Simulation summary

According to r2SCAN, SrAs2F12 (No. 122) has a computed lowest direct bandgap of 6.68 eV.
According to r2SCAN, InFeTi2 (No. 123) has a colour parameter L* of 77, a CIELAB red-green coordinate a* of -1, a CIELAB b* (+ yellow, − blue) of 1 and a C* of 1.
According to r2SCAN, V4PtGa (Cmc21) has a ⟨ε_2^inter⟩ (800–2500 nm) of 57.
According to HSE06, Ta4PdS8 (No. 194) has a computed energy gap of 0.00 eV.